First-principles data

Formula, Space group, Case, measured, Functional, Remark, Result
As4BeCdGe2, "I-4, tetragonal", -, -, PET-OMAD-S (machine-learned potential), -, energy of formation -0.1 eV/atom
Cd2PbSSeTe, "I4mm, tetragonal", -, -, PBEsol, -, elastic constant C33 101.3 GPa; elastic constant C44 17.87 GPa; Poisson's ratio (Hill average) 0.322; longitudinal speed of sound in a polycrystal 3.514 km/s; transverse speed of sound in a polycrystal 1.800 km/s; elastic Debye temperature 205.4 K
C4KN4Na3, "Pm, monoclinic", -, -, LDA, -, energy of formation -0.1 eV/atom
Mg2Mn2SeTe3, "P-4m2, tetragonal", -, -, PBEsol, not the ground state, net moment 1.2 μB/atom
CsGaSe2, C2/c, -, -, PBEsol, -, lowest optical phonon at the zone centre (negative if imaginary) 25.03 cm⁻¹; mean electronic relative permittivity 4.583; long-wavelength refractive index (mean over directions) 2.141
CuGaSTe, "Cc, monoclinic", -, -, HSE12s, -, mean electron mass 0.16 m_e
chalcopyrite AgGaS2, -, biaxially strained by -4.5% in the (001) plane, "unstrained AgGaS2 (chalcopyrite, I-42d): band gap = 2.55 eV", DD-r2SCANH, -, calculated band gap 2.6 eV
Br2Cl2KRbTl2, "P2/m, monoclinic", -, -, mBEEF, -, calculated band gap 4.0 eV